At the DD-r²SCAN level, C on O's site next to La on Hf's site in monoclinic HfO2 in P21/c (on the O site with 4 Hf neighbours at a mean 2.20 Å, net spin 0 μB at charge -1 and 1 μB at charge -2, in a metastable form at charge -2) (remark: a lower electronic state was found; such values missed their lab check) shows a vertical photoionization energy (electron release from charge -2) of 4.40 eV.